Formula & Symmetry & Functional & Magnetic moment [μ_B/atom] \\
\hline
Ce2PaO4Se & P4/mmm & r2SCAN+U & 0.38 \\
VFeAlC & P-3m1 & r2SCAN & 0.00 \\
K₅BaZrAs₄ & Cc, #9 & r2SCAN+rVV10 & 0.09 \\
ZrMnSi₂ & Immm, #71 & r2SCAN & 0.00 \\
RbCeCo₂Cl₈ & R-3, #148 & r2SCAN+U+rVV10 & 0.58 \\
Ti₄Ni₃Pd & R-3m, #166 & r2SCAN & 0.30 \\
RbCu₂SnCl₈ & P-1, #2 & r2SCAN+U+rVV10 & 0.00 \\
ZrFe₁₀Si₂ & Immm, #71 & r2SCAN & 1.81 \\